First-principles data

Calculations on a Ti₅Mg(11-20) slab (No. 187) (5.8 Å film) with LDA yield a work function Φ of 3.30 eV. With HSE06, we obtain for the (100) surface of Sc2Zn (I4/mmm) (6.5 Å film) a work function Φ of 3.32 eV. With PBEsol+SOC, we obtain for a slab model of the (001) surface of Y₂Sb (about 8 Å thick) a work function Φ of 2.64 eV. Calculations on the (001) surface of HgCd2 (I4/mmm) (17.3 Å film) with r2SCAN+rVV10 yield a work function Φ of 3.83 eV. With PBEsol, we obtain for a Sn₃CuAuCo(10-10) slab (No. 164) (7.0 Å film) a work function Φ of 4.25 eV. With r2SCAN+SOC, we obtain for a Ga₂PdPtZr₂(11-20) slab (No. 187) (4.5 Å film) a work function Φ of 4.45 eV. Calculations on an ordered Hf₀.₂₅Zr₀.₅Ti₀.₂₅N(11-20) slab (No. 187) (4.6 Å film) with PBEsol yield a work function Φ of 3.64 eV. With HSE06, we obtain for the (100) surface of BaIrRhP2 (I-4m2) (7.8 Å film) (remark: doubtful: the cells may differ in a second way, such as a distortion that only some of them made, so their differences needn't come from the stated change) a work function Φ of 3.88 eV. Calculations on a ThP₂S₆(100) slab (No. 84) (13.9 Å film) with HSE06 yield a work function Φ of 5.67 eV. With LDA, we obtain for a slab model of the (110) surface of AgAuHf (about 8 Å thick) a work function Φ of 4.48 eV. With PBEsol, we obtain for the (100) surface of Ca2Zn3 (P4/mbm) (10.6 Å film) a work function Φ of 2.68 eV. With SCAN+rVV10, we obtain for the (101) surface of BaSc2As2 (I4/mmm) (8.3 Å film) a work function Φ of 3.18 eV. With r2SCAN, we obtain for a ZnAgAu₂(110) slab (No. 123) (6.3 Å film) a work function Φ of 4.61 eV. Calculations on a MoZr₂HfC₄(11-20) slab (No. 160) (6.5 Å film) with BLYP yield a work function Φ of 2.65 eV. Calculations on an Al₄AgCo₂(11-20) slab (No. 166) (7.0 Å film) with MS0 (remark: doubtful) yield a work function Φ of 4.26 eV. With r2SCAN+SOC, we obtain for a Nb₂Zr₃N₅(100) slab (No. 12) (13.8 Å film) a work function Φ of 4.54 eV.